With PBEsol (partly with r²SCAN force constants) + T-matrix and Boltzmann transport, we obtain for K on C's site in 3C-SiC in F-43m (charge +3, no free-carrier scattering) (remark: the same calculation in r2SCAN missed its lab check on dopants that give free carriers; the defect's scattering is probably a little low; may not be converged in the phonon mesh; from a small supercell, whose images affect the defect strongly) a threshold defect concentration (lowering the lattice thermal conductivity at 300 K by 10%) of 3.6e+18 cm⁻³ and a threshold defect concentration (lowering the lattice thermal conductivity at 300 K by 50%) of 5.4e+19 cm⁻³.